DFT results

- cubic Sr2HfGeO6 (space group Fm-3m, #225): r2SCAN meta-GGA (remark: doubtful) hole effective mass (harmonic mean over directions) 1.160 mₑ
- WO3 (space group Pm-3m), -3% uniaxial strain along [110], other dimensions held: DFT (PBEsol) calculated minimum direct band gap 1.535 eV [measured: unstrained WO3 (P21/c): smallest direct gap = 3.5 eV (direct optical gap, photoelectrochemical)]
- monoclinic Si4C3Ge (space group Cm, #8): DFT (PBEsol) (remark: doubtful: it includes the strain energy of another functional's geometry) heat of formation 0.51 eV atom⁻¹
- monoclinic AgCuAl3 (space group P2/m, #10), +1% uniaxial strain along [100], other dimensions held: DFT-LDA DOS within ~0.2 eV of E_F 0.274 states/eV per atom
- monoclinic Hg5SeTe4 (space group Cm, #8), +0.5% biaxial strain in the (001) plane: PET-OMat-S+D3(BJ) (machine-learned potential) E_strain 0.262 meV/atom, average of the two in-plane principal stresses (tension taken as positive) 0.238 GPa
- cubic CuAl3 (space group Pm-3m, #221): DFT (PBE) (remark: without LO-TO splitting) maximum zone-center phonon frequency (no LO-TO splitting) 325 cm⁻¹
- B2NP (space group P3m1), +1% biaxial strain in the (11-20) plane: HSE06@PBE calculated minimum direct band gap 1.639 eV
- tetragonal Ce2SnSiO8 (space group I-4m2, #119), +1% biaxial strain in the (110) plane: SevenNet-0 (machine-learned potential) minimum optical phonon frequency ω_min at the Γ point (imaginary modes negative) 73.32 cm⁻¹